Simulation summary

ordered Ga0.5ScAl0.5BN3 (space group Cm) by rSCAN (remark: doubtful: it includes the strain energy of another functional's geometry) → GaAl3B2N6–GaSc3B2N6 mixing energy (Cm endmembers as reference) -62.18 meV atom⁻¹